Calculated properties

Calculations on BeInAlSe4 [I-4] with PET-OMAD-S (machine-learned potential) yield an enthalpy of formation of -0.70 eV per atom. Calculations on ordered YSb$_{0.25}$As$_{0.75}$ [#221] with r²SCAN yield an isotropic shear modulus μ (Hill approximation) of 51.66 GPa, a Young's modulus E in the Hill approximation of 126.3 GPa, an ω$_{max}$(Γ) of the simulation cell of 215.0 1/cm, a mixing energy relative to YSb and YAs in the Fm-3m structure of 48.25 meV per atom, a Poisson's ratio (Voigt–Reuss–Hill average) of 0.222 and a longitudinal acoustic velocity (polycrystalline average) of 5.084 km s⁻¹. Calculations on AlSCl [#12] with HSE06+D3(BJ) yield a computed band gap of 4.93 eV. Calculations on Mg$_{4}$CdZnS$_{6}$ [#10] with PBEsol yield an average volume per atom of 17.6 A^3/atom. With HSE06, we obtain for Ca$_{2}$Rh$_{3}$Cd [#166] (using the Ca$_{2}$Rh$_{3}$Zn cell parameters) an electronic density of states near the Fermi level (within about 0.2 eV) of 0.335 states/eV per atom. With rVV10, we obtain for TiSn$_{2}$Se$_{6}$ [#12] (using the HfSn$_{2}$Se$_{6}$ cell parameters) a computed band gap of 0.00 eV. Calculations on HfTiSi2S8 [I-4m2] with rev-vdW-DF2 yield an average volume per atom of 20.0 A^3/atom. Calculations on InAlPSb [#160] (+2.4% [1-100] uniaxial strain) with PBEsol yield a computed band gap of 0.00 eV.